Computed values

formula	symmetry	functional	computed HOMO-LUMO energy gap ΔEHL [eV]
In6AlN7	R3m	GAM	0.073